CaSr5(0 1 0) (Pmmn, orthorhombic), slab thickness = 6.2 Å; r²SCAN+rVV10; calculated energy band gap: 0.0 eV
NbWO4 (I41md); PBEsol; density of states within about 0.4 eV of the Fermi energy: 0.329 states/eV per atom
ScMnAlS4 (Imma), neutral Sc-on-Mn antisite, 28-atom cell; AM05 (remark: doubtful: the moment doesn't fit the electron count, so bands are partly filled on this k-mesh); cell spin magnetic moment: 4.801 μ_B; largest on-site spin moment: 4.198 μ_B
MoSSe, nanosheet; HISS; calculated widest band gap in the vicinity of the Fermi level: 2.093 eV; calculated E_gap (HOMO-LUMO): 2.093 eV